r2SCAN run on AlAs (aluminum arsenide) (F-43m), Mn_Al at the Al core of the 30° Shockley partial dislocation, Burgers vector 1/6⟨112⟩, line along ⟨110⟩, glide plane (111), core structure: glide set, with its core atoms paired along the line, one defect per 16.1 Å of line finished: distance between Mn and its closest neighboring atom at the core, charge +1 = 2.46 Å, net atomic charge of Mn at the dislocation core from Löwdin population analysis, charge state +1 = 1.10 e, m_Hirshfeld(Mn) at the dislocation core, q = +1 = 4.47 Bohr magnetons, distance r from the core center, most stable site, charge state +1 = 0.6 Å, excess Voronoi cell volume in the defect-free core at its preferred segregation site (charge state +1) = 0.9 %